gas-phase dissociative electron attachment e⁻ + nPrOH → CH3CH2CH2O⁻ + H, parent molecule: 1-propanol; r2SCAN-D4//ωB97X-D3(BJ) (remark: not checked against measurements); Eth (thermochemical, 0 K) 2.55 eV
gas-phase dissociative electron attachment e⁻ + LaCl3(SMe2) → LaCl3⁻ + Me2S; ωB97M-V//ωB97X-D3(BJ) (remark: not checked against measurements); Eth (thermochemical, 0 K) -0.29 eV